[PET-OMAD-S+D3(BJ) (machine-learned potential)] InGaAl2Sb4 in P1, P1 order with 50% unlike pairs: average volume per atom = 29.2 A^3/atom
[r²SCAN] SrAlGeH in P3m1: elastic tensor component C33 = 71.70 GPa, elastic tensor component C44 = 41.95 GPa, Poisson's ratio (Hill) = 0.181, polycrystalline longitudinal elastic wave velocity vl = 5.271 km s⁻¹, shear sound speed (polycrystalline) = 3.288 km s⁻¹, elastic-constant Debye temperature TD = 401.3 K
[PET-OMat-S (machine-learned potential)] AlLuN2 in P4/mmm: VRH shear modulus G = 154.7 GPa, VRH Young's modulus = 366.0 GPa, elastic tensor component C11 = 410.9 GPa, elastic tensor component C12 = 62.14 GPa, elastic tensor component C13 = 100.5 GPa, elastic tensor component C33 = 382.8 GPa
[PBEsol] LaLuMgO4 in I4mm, at 6 GPa: volumetric change = -3.580 %
[PET-OMat-S+D3(BJ) (machine-learned potential)] ordered Al0.25In0.75P0.25Sb0.75 in R3m: VRH shear modulus G = 23.24 GPa, VRH Young's modulus = 60.27 GPa, elastic tensor component C11 = 86.13 GPa, elastic tensor component C12 = 33.10 GPa, elastic tensor component C13 = 28.37 GPa, elastic tensor component C33 = 92.41 GPa
[PBEsol] cubic CTi (remark: without LO-TO splitting): highest phonon wavenumber at q = 0 (without LO–TO splitting) = 541 cm-1
[AM05] B12Th in Fm-3m: heat of formation = -0.27 eV atom⁻¹
[PBE+D3(BJ)] ordered In0.2Ga0.4Al0.4As in I-4m2, +2% biaxial strain in the (001) plane: average volume per atom = 24.4 A^3/atom